Simulation summary

## Cs2Mg5Sn3 [I4/mmm]
r²SCAN results
ω_p: 1.51 eV
square root of the mean-square Fermi velocity: 2.97 ×10⁵ m/s
product of resistivity and mean free path: 70.3 ×10⁻¹⁶ Ω m²
min. plasma freq.: 0.58 eV
plasma frequency along the direction where it is highest: 1.81 eV
product of bulk resistivity and mean free path (ρ_0λ) along the optimal axis: 49.7 ×10⁻¹⁶ Ω m²

## Br₅CePu [P2₁/m, no. 11]
r2SCAN+rVV10 results
ω_p: 0.16 eV
square root of the mean-square Fermi velocity: 0.42 ×10⁵ m/s
product of resistivity and mean free path: 924 ×10⁻¹⁶ Ω m²
min. plasma freq.: 0.07 eV
plasma frequency along the direction where it is highest: 0.21 eV
product of bulk resistivity and mean free path (ρ_0λ) along the optimal axis: 534 ×10⁻¹⁶ Ω m²

## RhScSi₂ [Pnma, no. 62]
r²SCAN results
ω_p: 2.47 eV
square root of the mean-square Fermi velocity: 4.62 ×10⁵ m/s
product of resistivity and mean free path: 39.8 ×10⁻¹⁶ Ω m²
min. plasma freq.: 1.27 eV
plasma frequency along the direction where it is highest: 3.40 eV
product of bulk resistivity and mean free path (ρ_0λ) along the optimal axis: 23.9 ×10⁻¹⁶ Ω m²

## K₃PbPu₃S₈ [R3̄m, no. 166]
r2SCAN+rVV10 results
ω_p: 0.33 eV
square root of the mean-square Fermi velocity: 0.33 ×10⁵ m/s
product of resistivity and mean free path: 187 ×10⁻¹⁶ Ω m²
min. plasma freq.: 0.02 eV
plasma frequency along the direction where it is highest: 0.40 eV
product of bulk resistivity and mean free path (ρ_0λ) along the optimal axis: 125 ×10⁻¹⁶ Ω m²

## CuLa₂Si₃ [Fmmm, no. 69]
r²SCAN results
ω_p: 2.57 eV
square root of the mean-square Fermi velocity: 4.22 ×10⁵ m/s
product of resistivity and mean free path: 33.6 ×10⁻¹⁶ Ω m²
min. plasma freq.: 2.46 eV
plasma frequency along the direction where it is highest: 2.72 eV
product of bulk resistivity and mean free path (ρ_0λ) along the optimal axis: 30.6 ×10⁻¹⁶ Ω m²

## GaGeLaMg₂ [I4mm, no. 107]
r²SCAN results
ω_p: 3.72 eV
square root of the mean-square Fermi velocity: 5.70 ×10⁵ m/s
product of resistivity and mean free path: 22.1 ×10⁻¹⁶ Ω m²
min. plasma freq.: 3.28 eV
plasma frequency along the direction where it is highest: 4.48 eV
product of bulk resistivity and mean free path (ρ_0λ) along the optimal axis: 15.2 ×10⁻¹⁶ Ω m²

## Ga₄IrRh₂Y [R3̄m, no. 166]
r²SCAN results
ω_p: 4.36 eV
square root of the mean-square Fermi velocity: 6.42 ×10⁵ m/s
product of resistivity and mean free path: 17.5 ×10⁻¹⁶ Ω m²
min. plasma freq.: 2.31 eV
plasma frequency along the direction where it is highest: 5.08 eV
product of bulk resistivity and mean free path (ρ_0λ) along the optimal axis: 13.2 ×10⁻¹⁶ Ω m²

## IrSn₄Y₂ [Amm2, no. 38]
r²SCAN results
ω_p: 3.56 eV
square root of the mean-square Fermi velocity: 5.10 ×10⁵ m/s
product of resistivity and mean free path: 21.2 ×10⁻¹⁶ Ω m²
min. plasma freq.: 2.37 eV
plasma frequency along the direction where it is highest: 4.16 eV
product of bulk resistivity and mean free path (ρ_0λ) along the optimal axis: 15.1 ×10⁻¹⁶ Ω m²

## Pd3GaSb [P21/m]
r²SCAN results
ω_p: 4.62 eV
square root of the mean-square Fermi velocity: 6.82 ×10⁵ m/s
product of resistivity and mean free path: 16.6 ×10⁻¹⁶ Ω m²
min. plasma freq.: 3.70 eV
plasma frequency along the direction where it is highest: 5.19 eV
product of bulk resistivity and mean free path (ρ_0λ) along the optimal axis: 13.3 ×10⁻¹⁶ Ω m²

## Ni₁₃Rh₂ [P1̄, no. 2]
r²SCAN results
ω_p: 5.42 eV
square root of the mean-square Fermi velocity: 3.57 ×10⁵ m/s
product of resistivity and mean free path: 7.73 ×10⁻¹⁶ Ω m²
min. plasma freq.: 5.25 eV
plasma frequency along the direction where it is highest: 5.63 eV
product of bulk resistivity and mean free path (ρ_0λ) along the optimal axis: 6.90 ×10⁻¹⁶ Ω m²

## Ag₂La₆O [P2₁/c, no. 14]
r²SCAN results
ω_p: 1.64 eV
square root of the mean-square Fermi velocity: 1.95 ×10⁵ m/s
product of resistivity and mean free path: 38.4 ×10⁻¹⁶ Ω m²
min. plasma freq.: 1.43 eV
plasma frequency along the direction where it is highest: 1.86 eV
product of bulk resistivity and mean free path (ρ_0λ) along the optimal axis: 32.6 ×10⁻¹⁶ Ω m²

## B₂CoRu₅Sc₂ [P4/mbm, no. 127]
r²SCAN results
ω_p: 2.98 eV
square root of the mean-square Fermi velocity: 2.49 ×10⁵ m/s
product of resistivity and mean free path: 15.9 ×10⁻¹⁶ Ω m²
min. plasma freq.: 1.59 eV
plasma frequency along the direction where it is highest: 4.65 eV
product of bulk resistivity and mean free path (ρ_0λ) along the optimal axis: 7.17 ×10⁻¹⁶ Ω m²

## antiperovskite NNi₃Pd
r²SCAN results
ω_p: 4.41 eV
square root of the mean-square Fermi velocity: 2.58 ×10⁵ m/s
product of resistivity and mean free path: 7.87 ×10⁻¹⁶ Ω m²
transport spin polarization P_t: 14 %

## Ir₃SiZn₂ [Cmmm, no. 65]
r²SCAN results
ω_p: 5.93 eV
square root of the mean-square Fermi velocity: 10.3 ×10⁵ m/s
product of resistivity and mean free path: 14.9 ×10⁻¹⁶ Ω m²
min. plasma freq.: 5.51 eV
plasma frequency along the direction where it is highest: 6.20 eV
product of bulk resistivity and mean free path (ρ_0λ) along the optimal axis: 13.6 ×10⁻¹⁶ Ω m²

## SrAu5Si2 [Immm]
r²SCAN results
ω_p: 4.83 eV
square root of the mean-square Fermi velocity: 7.72 ×10⁵ m/s
product of resistivity and mean free path: 17.1 ×10⁻¹⁶ Ω m²
min. plasma freq.: 4.61 eV
plasma frequency along the direction where it is highest: 4.97 eV
product of bulk resistivity and mean free path (ρ_0λ) along the optimal axis: 16.1 ×10⁻¹⁶ Ω m²

## Ni₁₂Ti₃V [P4/mmm, no. 123]
r²SCAN results
ω_p: 2.44 eV
square root of the mean-square Fermi velocity: 3.06 ×10⁵ m/s
product of resistivity and mean free path: 33.8 ×10⁻¹⁶ Ω m²
min. plasma freq.: 2.17 eV
plasma frequency along the direction where it is highest: 2.56 eV
product of bulk resistivity and mean free path (ρ_0λ) along the optimal axis: 28.3 ×10⁻¹⁶ Ω m²